Calculated properties

Task: estimate the PET-OMat-S (machine-learned potential) result for CdIn4P4Se (space group R3m, #160).
Answer: ΔH_f -0.30 eV per atom

Q: What does hybrid DFT (HSE06) give for Sc2TiSnN (space group P4/mmm, #123) (remark: doubtful: it includes the strain energy of another functional's geometry)?
A: The ΔH_f is -1.11 eV per atom.